DFT results

Calculations on Ti3Sb in Pm-3n (-2.4% uniaxial strain along [001]) with DFT-PBE yield a density of states within about 0.2 eV of the Fermi level of 1.679 states/eV per atom, an energy relative to the unstrained cell of 5.189 meV/atom and a uniaxial stress, positive in tension of -3.936 GPa.
Calculations on Cd₄SSeTe₂ in Pmm2 with rVV10 (remark: doubtful) yield a density of states within about 0.2 eV of the Fermi level of 0.243 states/eV per atom.
With DFT (r2SCAN), we obtain for Pt₃NiGe₂Si₂ in Pm a density of states within about 0.2 eV of the Fermi level of 0.263 states/eV per atom.
Calculations on WCrP₂Cl₂ in P6̄m2 (at 0.5 GPa) with LDA (VWN) yield a density of states within about 0.2 eV of the Fermi level of 0.821 states/eV per atom.
With DFT (LDA), we obtain for TaGe in P6₃/mmc a density of states within about 0.2 eV of the Fermi level of 0.788 states/eV per atom and a mean Fermi velocity of 4.114 10⁵ m/s.
With optB88-vdW, we obtain for CdSnS₂ in P4/nmm (at 2 GPa) a density of states within about 0.2 eV of the Fermi level of 0.163 states/eV per atom.
Calculations on FePt₂Ni₃ in P4/mmm (+1% biaxial strain in the (001) plane) with DFT-PBEsol yield a density of states within about 0.2 eV of the Fermi level of 1.324 states/eV per atom, a spin polarisation near the Fermi level of -54.97 %, a largest spin moment on one atom of 2.759 μB, an energy relative to the unstrained cell of 1.906 meV/atom and a mean in-plane stress, positive in tension of 2.339 GPa.
Calculations on ZrHfSi₂ in Pmc2₁ with DFT-PBE yield a density of states within about 0.2 eV of the Fermi level of 0.242 states/eV per atom.
Calculations on SnSb2Te4 in I-4m2 (at 4 GPa) with DFT-PBE (remark: doubtful) yield a density of states within about 0.2 eV of the Fermi level of 0.229 states/eV per atom.
Calculations on ZrPb in Pm3̄m with DFT (LDA) yield a density of states within about 0.2 eV of the Fermi level of 1.456 states/eV per atom.
With DFT (LDA), we obtain for RbTiSSe in Pmm2 (on the lattice of KTiSSe) a density of states within about 0.2 eV of the Fermi level of 0.824 states/eV per atom, a mean Fermi velocity of 1.499 10⁵ m/s, a spin polarisation near the Fermi level of 49.62 % and a largest spin moment on one atom of 0.613 μB.
Calculations on Cr₃C₂N in P6̄2m (-1.6% biaxial strain in the (0001) plane) with AM05 (remark: doubtful) yield a density of states within about 0.2 eV of the Fermi level of 0.392 states/eV per atom, an energy relative to the unstrained cell of 10.61 meV/atom and a mean in-plane stress, positive in tension of -13.53 GPa.
With DFT (r2SCAN), we obtain for cubic BaNbO₃ (+1.5% uniaxial strain along [110], other dimensions held) a density of states within about 0.2 eV of the Fermi level of 0.256 states/eV per atom, an energy relative to the unstrained cell of 2.916 meV/atom and a uniaxial stress, positive in tension of 4.423 GPa.
Calculations on NaZn2 in P6/mmm (at 4 GPa) with PW91 yield a density of states within about 0.2 eV of the Fermi level of 0.292 states/eV per atom.
Calculations on FeB-type manganese monoboride (no spin) with DFT-PBEsol yield a density of states within about 0.2 eV of the Fermi level of 1.205 states/eV per atom.
With DFT (r2SCAN), we obtain for Ni₃IrGe₂Si₂ in I4mm (-1% uniaxial strain along [110]) a density of states within about 0.2 eV of the Fermi level of 0.215 states/eV per atom.